{"compound": "orthorhombic ThP2", "space_group": "Pnma", "method": "r2SCAN", "first-neighbor distance r(P–P) [angstrom]": 2.39, "Th–P nearest-neighbor distance [angstrom]": 2.93}
{"compound": "monoclinic Sm2OS2", "space_group": "P21/c", "method": "r2SCAN", "Sm–O nearest-neighbor distance [angstrom]": 2.31, "Sm–S nearest-neighbor distance [angstrom]": 2.81}
{"compound": "tetragonal YFeB", "space_group": "P4/nmm", "method": "r²SCAN+rVV10", "Fe–B nearest-neighbor distance [angstrom]": 2.09, "Y–B nearest-neighbor distance [angstrom]": 2.74}
{"compound": "tetragonal Y4TaN5", "space_group": "I4", "method": "r2SCAN", "Ta–N nearest-neighbor distance [angstrom]": 2.00, "Y–N nearest-neighbor distance [angstrom]": 2.37}
{"compound": "monoclinic Hf3O3N2", "space_group": "Cm", "method": "r2SCAN", "Hf–O nearest-neighbor distance [angstrom]": 1.99, "Hf–N nearest-neighbor distance [angstrom]": 2.10}
{"compound": "triclinic Ge2MoF8", "space_group": "P-1", "method": "r²SCAN+U+rVV10", "Ge–F nearest-neighbor distance [angstrom]": 1.84, "Mo–F nearest-neighbor distance [angstrom]": 1.91}
{"compound": "perovskite CaCrO3", "method": "r²SCAN+U", "Cr–O nearest-neighbor distance [angstrom]": 1.88, "Ca–O nearest-neighbor distance [angstrom]": 2.33}
{"compound": "tetragonal SrIrGe", "space_group": "P4/nmm", "method": "r²SCAN+rVV10", "Ir–Ge nearest-neighbor distance [angstrom]": 2.48, "Sr–Ge nearest-neighbor distance [angstrom]": 3.19}
{"compound": "monoclinic Cs4CeO4", "space_group": "C2/m", "method": "r²SCAN+rVV10", "Ce–O nearest-neighbor distance [angstrom]": 2.19, "Cs–O nearest-neighbor distance [angstrom]": 2.73}
{"compound": "tetragonal Be2GeSiAs4", "space_group": "I-4", "method": "r2SCAN", "Be–As nearest-neighbor distance [angstrom]": 2.25, "Si–As nearest-neighbor distance [angstrom]": 2.37, "Ge–As nearest-neighbor distance [angstrom]": 2.43}
{"compound": "grossite (calcium dialuminate)", "method": "r2SCAN", "Al–O nearest-neighbor distance [angstrom]": 1.73, "Ca–O nearest-neighbor distance [angstrom]": 2.31}
{"compound": "hexagonal Tb2Co2I", "space_group": "P63/mmc", "method": "r2SCAN", "first-neighbor distance r(Co–Co) [angstrom]": 2.31, "Tb–Co nearest-neighbor distance [angstrom]": 2.87, "Tb–I nearest-neighbor distance [angstrom]": 3.37}